Na₃Sr₃GaP₄ (P6₃mc), (101̄0)-oriented surface, outermost layer Sr, subsurface 2 Na, from the bulk band edges
functional: r²SCAN+rVV10
ionization energy: 2.40 eV

ordered AgInSe₁.₅S₀.₅ (C2), (001)-oriented surface, outermost layer Ag, subsurface Se, from the bulk band edges
functional: r²SCAN+rVV10
ionization energy: 5.65 eV